NbWCo6 (P-6m2, hexagonal) by GGA-PBE → density of states within about 0.2 eV of the Fermi energy 0.954 states/eV per atom
Ni2Al (P-3m1, trigonal), +3% uniaxial deformation along [11-20] by r2SCAN+rVV10 → density of states within about 0.2 eV of the Fermi energy 0.509 states/eV per atom, E_strained − E_unstrained 1.296 meV/atom, axial stress under uniaxial loading (tensile positive) 2.315 GPa
CoPt2Si6 (P-3m1, trigonal) by GGA-PBE → density of states within about 0.2 eV of the Fermi energy 0.185 states/eV per atom
LaInN2 (P4/mmm, tetragonal), at 3 GPa by r²SCAN → density of states within about 0.2 eV of the Fermi energy 0.245 states/eV per atom, Fermi velocity averaged over the Fermi surface 2.843 10⁵ m/s
CoSi2 (cobalt disilicide) (P-3m1, trigonal), at 4 GPa by WC → density of states within about 0.2 eV of the Fermi energy 0.532 states/eV per atom, Fermi velocity averaged over the Fermi surface 4.473 10⁵ m/s
ordered MoGe0.5Si1.5 (Amm2, orthorhombic), +1.6% uniaxial deformation along [100] by LDA → density of states within about 0.2 eV of the Fermi energy 0.095 states/eV per atom
Pd3Ni3GeSi2 (P-6, hexagonal), at 12 GPa by LDA → density of states within about 0.2 eV of the Fermi energy 0.231 states/eV per atom
AgMg (R-3m) by WC → density of states within about 0.2 eV of the Fermi energy 0.317 states/eV per atom, unscreened plasma energy averaged over polarisation directions 8.273 eV, in-plane Drude plasma frequency 8.040 eV, c-axis unscreened plasma energy 8.721 eV, direction-averaged ρλ 9.052 10⁻¹⁶ Ω m², basal-plane ρλ 9.131 10⁻¹⁶ Ω m²
WMo2 (P-3m1, trigonal), -1.5% uniaxial deformation along [0001] by GGA-PBEsol → density of states within about 0.2 eV of the Fermi energy 0.548 states/eV per atom, Fermi velocity averaged over the Fermi surface 7.695 10⁵ m/s, E_strained − E_unstrained 4.069 meV/atom, axial stress under uniaxial loading (tensile positive) -5.347 GPa
GeSiCSn (Cm, monoclinic) by r²SCAN → density of states within about 0.2 eV of the Fermi energy 0.261 states/eV per atom
YCl (R-3m) by r2SCAN+rVV10 (remark: doubtful: the average over energy may be far from the value at the Fermi level itself, and can even change the other way) → density of states within about 0.2 eV of the Fermi energy 1.806 states/eV per atom
Ag5CuSn2 (Pmm2, orthorhombic), -1% uniaxial deformation along [010] by PW91 → density of states within about 0.2 eV of the Fermi energy 0.286 states/eV per atom
Hf2TiNiSi4 (Pm, monoclinic) by GGA-PBEsol → density of states within about 0.2 eV of the Fermi energy 0.521 states/eV per atom
CrMoO6, isolated sheet by GGA-PBE → density of states within about 0.2 eV of the Fermi energy 0.153 states/eV per atom
Ca2CuO2Cl2 (calcium copper oxychloride) (I4/mmm, tetragonal), (001) in-plane biaxial strain of +2%, no out-of-plane cell relaxation by LDA → density of states within about 0.2 eV of the Fermi energy 0.133 states/eV per atom, E_strained − E_unstrained 9.267 meV/atom
Ag3BO3 (R32) by r2SCAN+rVV10 (remark: doubtful: the average over energy may be far from the value at the Fermi level itself, and can even change the other way) → density of states within about 0.2 eV of the Fermi energy 0.206 states/eV per atom